Simulation summary

Crystal	System	Functional	⟨d(Pt–Cl)⟩ [Å]	Mean Pt–O(H2O) bond length [Å]	H-bond count with outer waters (solute as donor)	Number of hydrogen bonds donated to the solute by outer-shell water molecules
[PtCl3(H2O)]- (solvent: water)	square planar, spin multiplicity 1	B3LYP-D4/C-PCM with 12 explicit outer waters	2.341	2.085	2	7